Simulation summary

Calculations on Cs3NaU3S8 (space group R-3m) with r2SCAN+rVV10 yield a quadrupole coupling size (Na) of 1.08 MHz and a highest NQR line (Na) of 0.539 MHz.